crystal  system  functional  remark  energy of the transition state relative to the gas-phase reactant [eV]
dissociation of adsorbed (CH3)2NNH2 into adsorbed CH3N(CH2)NH2 and H on PF3-precovered Mo(110) (3.6 PF3 per nm²)  periodic surface cell of 1.12 square nanometres  rev-vdW-DF2  this method missed its lab check on clean surfaces' barriers; any barrier to entering the layer is left out  -1.59
HCOOH* → HCO* + OH* on the Rh(111) surface with 1.3 (Cp) nm⁻² preadsorbed  periodic surface cell of 1.57 square nanometres  r2SCAN+rVV10//rev-vdW-DF2  the same calculation in rev-vdW-DF2 missed its lab check on clean surfaces' barriers; any barrier to entering the layer is left out; the slab's lower magnetic state isn't used  -0.67
I abstraction from CH3CH2I* to give C2H5* and I* on Ru(0001) bearing 1.3 PhEt per nm²  1.59 nm² cell, PhEt: ethylbenzene  RPBE//rev-vdW-DF2  any barrier to entering the layer is left out  0.36